First-principles data

the reaction Al(CH3)2Cl* → Al(CH3)Cl* + CH3* on Al-terminated γ-TiAl(110) precovered with 8.8 Cl per nm², 1.37 nm² cell by harmonic transition-state theory on RPBE//rev-vdW-DF2 (remark: the surface itself rearranges; the layer rearranges into a lower form than its reference; an adsorbed state may be short-lived; the layer has a lower arrangement that the search missed; the barrier may be far too high, as the path may not begin at the reactant's lowest pose; the saddle has no imaginary mode on a rigid slab; counts from the reactant's rearranged layer; the top may be too high, as its layer is in a higher form than the reactant's; the search may have missed a lower arrangement of the layer; may include a further rebuilding of the surface; the layer is metastable; the saddle is mainly another motion than the bond's breaking; may be too fast, as any rise to the separated fragments isn't counted; the reactant is unbound in this method, so this means little) => log10 of the forward rate constant in s⁻¹ (200 °C) -26.5, log10 of the forward rate constant in s⁻¹ (300 °C) -20.2, log10 of the forward rate constant in s⁻¹ (400 °C) -15.8
amorphous In-Ga oxide (In:Ga = 1:1), O atom (bonded to 1 In and 2 Ga; 2.60 Å from the defect) at an O vacancy with one H 2.1 Å away (charge -1; as H on metal; the missing O was bonded to 2 In and 1 Ga; the metals nearest to the vacant site are Ga at 1.6 Å, In at 2.0 Å, In at 2.2 Å, In at 3.7 Å and Ga at 3.7 Å) by DFT (r2SCAN) (remark: such values missed their lab check; a learned potential made the glass; it may ionize in a larger cell; metals trap two of the electrons, and in HSE06 such forms are almost never as stable as charge +1) => quadrupole coupling C_Q of ¹⁷O 5.68 MHz, field-gradient asymmetry η 0.48
amorphous indium tin oxide (In:Sn = 5:1 in atomic ratio) with interstitial hydrogen, averaged across sites by HISS + transition-state theory with r2SCAN prefactors (remark: a learned potential made the glass; not checked against measurements) => log10 of the lowest-barrier hop's rate per second (charge +1, the proton moves to another O, at 100 °C) 4.5, log10 of the lowest-barrier hop's rate per second (charge +1, the proton moves to another O, at 250 °C) 6.9, log10 of the lowest-barrier hop's rate per second (charge +1, the proton moves to another O, at 400 °C) 8.2
Zr (P63/mmc, no. 194), migration of the Ir interstitial by RPBE on r2SCAN geometries (remark: not checked against measurements; a lower path may be missing) => solution energy at the highest saddle (against bulk Ir) 0.50 eV
Q³ α-cristobalite SiO2(101) surface (4.9 SiOH nm⁻²), band of the C-O stretch of O bonded to C and Hf (mixed with the Si-O stretch of O bonded to Hf and Si; the lower in wavenumber of 2 such; one mode per cell) at the reacting site after the step O-HfCl3* + iPrOH → O-HfCl2(OiPr)* + HCl (earlier: HfCl4 binds at O-H and loses Cl as HCl), in-plane cell area of 1.6 nm² by DFT (PBEsol) (remark: not checked against measurements; another conformer than in r2SCAN+rVV10; the product may have lower forms) => infrared intensity (per cell, field normal to the surface) 330 km/mol
w-AlN, Li_Al–Si_Al, lowest-energy configuration for each charge state by hybrid DFT (HSE06) (remark: not checked against measurements) => change in formation energy at a hydrostatic volume change of -1.5% (charge -1, Fermi level at the valence band top) -16 meV, change in formation energy at a hydrostatic volume change of +1.5% (charge -1, Fermi level at the valence band top) 7 meV, change in formation energy at -2% biaxial strain in the (001) plane (charge -1, Fermi level at the valence band top) 168 meV, change in formation energy at +2% biaxial strain in the (001) plane (charge -1, Fermi level at the valence band top) -248 meV, change in formation energy at -1% strain under uniaxial stress along [100] in the most favourable orientation (charge -1, Fermi level at the valence band top) 30 meV, change in formation energy at +1% strain under uniaxial stress along [100] in the most favourable orientation (charge -1, Fermi level at the valence band top) -56 meV
oxidation of the Si-H bond of Si(SiH3)(OH)2-H by H2O2 in NH3-containing aqueous solution, Si(SiH3)(OH)2-H modelling Si, multi-step oxidation pathway, 3 extra explicit waters, 1 mol L⁻¹ pre-associated etchant by LC-ωPBE-D3(BJ)/SMD//B3LYP-D4 (remark: this method missed its lab check) => Gibbs energy barrier at 25 °C (largest rise from the reactants or any minimum reached first) 96.7 kJ/mol, log10 of the Eyring rate per bond in s⁻¹ (25 °C, 1 mol/L of preassociated etchant) -4.1
baddeleyite (O2Zr), N_O–N_O, charge -1, spin 1/2, on the O site with 4 Zr at a mean 2.21 Å and the O site with 4 Zr at a mean 2.21 Å, about Ci symmetry, nucleus: Zr with 5 O at 2.07 to 2.30 Å and 2 N at 2.12 to 2.26 Å, 2.12 Å from the atom with the most spin, mean of 2 alike by hybrid DFT (HSE06) (remark: this charge is never the stable one; the isotropic part lacks core polarization) => axial ⁹¹Zr hyperfine coupling b (A∥ = a + 2b) -3.06 MHz
clean TiN(100), C atom (bonded to 2 H, O and C; one of 4 alike) of intact adsorbed Si(OEt)4, surface coverage 0.86 nm⁻² by PBEsol ΔSCF on r2SCAN+rVV10 geometries (remark: its lab check passed, but had no case like this; the hole is probably overscreened in this small cell) => core-level C 1s binding energy (from the Fermi level, calibrated to one measured line) 287.34 eV
SiHBr3/ZrSi2(021) (c < a < b setting, Si-terminated) by rev-vdW-DF2 => zero-point energy change on adsorption -0.01 eV, net Bader charge on the adsorbate -0.08 e, work function change on adsorption (one adsorbate per 0.92 nm²) -0.16 eV, highest harmonic wavenumber of the adsorbate 2116 cm-1
zinc-blende SeZn, Ge_Zn, μ_tot(q = +2) = 0 μB, μ_tot(q = +1) = 1 μB by hybrid DFT (HSE06) (remark: such barriers missed their lab check, and real ones can be far lower) => Marcus capture barrier (electron capture at charge +2) 0.23 eV, classical capture barrier from the configuration-coordinate curves (hole capture at charge +1) 0.19 eV, Marcus capture barrier (hole capture at charge +1) 0.14 eV
Ga vacancy near the GaN(0001)/Al2SiO5 interface, d = 1.5 Å from interface 2 into GaN, (000-1) N-face of GaN abutting Al2SiO5, NN: 4 N by hybrid DFT (HSE06) (remark: one site in one model) => net spin moment (charge state -1) 2 μB, shortest distance across the vacancy, N-N (charge state -1) 3.39 Å, largest Hirshfeld spin of one atom, on N (charge state -1) 0.78 μB
(110)-oriented tungsten with 14.2 × 10¹⁴ chlorine atoms/cm² added to its bare surface, recoil ejection of Cl from the surface, outermost Cl atom with 1 Cl-W bond to the surface, recoil along the outward surface normal, 0.85 nm² cell, 0 K by r2SCAN+rVV10 on r2SCAN geometries (remark: the same calculation in r2SCAN missed its lab check on differences between elements' cohesive energies) => frozen-atom removal energy (to take neutral Cl far away with every atom frozen) 4.10 eV
a-In–Ga–Zn–O with cation ratio In:Ga:Zn = 1:3:6, Ga atom (bonded to 4 O; 2.59 Å from the defect) at interstitial H (charge -1; as a hydroxyl; nearest metals Zn at 2.4 Å, In at 2.6 Å, Ga at 2.6 Å, Ga at 2.6 Å and Zn at 2.7 Å) by LAK on r2SCAN geometries (remark: such values missed their lab check; a learned potential made the glass; metals trap two of the electrons, and in HSE06 such forms are almost never as stable as charge +1) => quadrupole coupling C_Q of ⁷¹Ga -7.5 MHz
SiO2/Si0.5Ge0.5(001) interface with the Si0.5Ge0.5 strained to Si, Si dangling bond (backed by two Si and one Ge, a centre of the Pb family) near the interface, 0.9 Å into the Si0.5Ge0.5 from interface 1, total charge 0, reaction: Si-H + H′2 → Si-H′ + HH′ by hybrid DFT (HSE06) (remark: one path at one site in one model; the products have a lower arrangement; this method missed its lab check) => reverse barrier 2.40 eV, reaction energy (final less initial state) 0.10 eV
TiN(111)/a-HfO2/TiN(111) MIM structure with 5.2 added oxygen atoms per nm², O atom (bonded to 1 Hf at 2.09 Å and 3 Ti at 2.12 to 2.19 Å; 1.3 Å outside the electrode's outer plane) in a stack by LAK ΔSCF on r2SCAN geometries (remark: atoms' shifts narrowly missed their lab check; one small model of the interface; the stack has a lower, rebuilt form; the oxide's binding energies are probably too high) => core-level O 1s binding energy (from the Fermi level, calibrated to one measured line) 531.35 eV
Cu (Fm-3m, no. 225), ordered substitutional alloy with Te occupying 1/16 of the Cu sites, Cu15Te (neutral, Im-3m), loaded in tension along [110] with the transverse and shear stresses relaxed by DFT (r2SCAN) => volume change (at 1% tensile strain) 0.2 %, volume change (at 2.5% tensile strain) 0.6 %, volume change (at 5% tensile strain) 1.0 %, volume change (at 6.2% tensile strain) 1.1 %, volume change (at 7.5% tensile strain) 1.2 %, volume change (at 8.8% tensile strain) 1.2 %
Ag at the coincidence interface of Ru(0001) with N-terminated TiN(111), substituting for Ru 0.8 Å from the interface plane, one solute atom per 1.01 nm², matched at 16:13 surface cells, rotated by 13.9°, TiN strained by 0.3% and 0.3% by DFT (r2SCAN) (remark: not checked against measurements; an idealized interface, with no sites tried inside the TiN) => segregation energy from a substitutional site in bulk Ru (negative if bound) -0.89 eV
second intermediate in the aqueous cleavage of the Si-Ge bond of Si(GeH3)3-GeH3 (a cluster model of SiGe) by OH⁻ with N(CH3)4⁺, 3 further explicit waters, etchant at 1 mol/L, its parts already together, associative path; at this point: with the bond broken and a new group on the center by B3LYP-D4/C-PCM => Si-Ge distance (bond to the leaving group) 4.274 Å, Si-O distance (new bond) 1.677 Å, angle between the new bond and the bond to the leaving group 43 degrees
bare wurtzite ZnO(10-10), reaction AlCl3 → AlCl2* + Cl* (dissociative adsorption), 1.34 nm² cell by r2SCAN+rVV10 => zero-point correction to the activation barrier (from the adsorbed state) -0.01 eV, zero-point correction to the transition-state energy (relative to the separated reactants) 0.02 eV, zero-point correction to the adsorption energy before reaction 0.03 eV, zero-point correction to the reaction energy (from the separated reactants to the product) 0.03 eV
TaN (P-62m), interstitial Cu by DFT (r2SCAN) (remark: not checked against measurements; may not be converged with the cell's size; it pushes an atom of N off its site) => solution energy (against bulk Cu) 7.06 eV
cubic O3Sc2, Va_O, μ_tot(q = +1) = 1 μB, μ_tot(q = 0) = 0 μB by DD-r2SCAN => transition level above valence band (+1/0) 4.81 eV, transition level below conduction band (+1/0) 1.90 eV
a-In–Ga–Zn–O with cation ratio In:Ga:Zn = 3:1:1, O atom (bonded to 3 In and 1 Zn; 3.07 Å from the defect) at an O vacancy holding one H (charge +1; as H on metal; the missing O was bonded to 2 In and 2 Zn; nearest metals Zn at 1.9 Å, Zn at 1.9 Å, In at 2.1 Å, In at 2.5 Å and Zn at 3.7 Å) by DFT (r2SCAN) (remark: not checked against measurements; a learned potential made the glass; without the cell's charged background, about 0.2 eV higher per unit of positive charge; with the core hole its sign may differ) => initial-state O 1s binding-energy shift (relative to its element's mean in the defect-free film) -0.02 eV, initial-state O 1s binding-energy shift (relative to the same atom without the defect) -0.06 eV
reaction H2O + Al(NH2)2(NH3)(NHAl(NH2)2(NH3)) → Al(OH)(NH2)2(NH3) + Al(NH2)3(NH3) in aqueous solution, 1 mol dm⁻³ in pure water, undissociated forms, no explicit solvent by LC-ωPBE-D3(BJ)/SMD//B3LYP-D4 (remark: checked against only a few measurements) => Gibbs energy of reaction at 25 °C -45.2 kJ/mol